Computed values

According to CCSD(T)//ωB97X-D3(BJ), the gas-phase abstraction TiCpCl3 + GeH3 → TiCpCl2 + GeH3Cl (remark: the same calculation in ωB97M-V missed its lab check on transition metals' reaction enthalpies) has a reaction enthalpy at 298 K of -53.8 kJ/mol.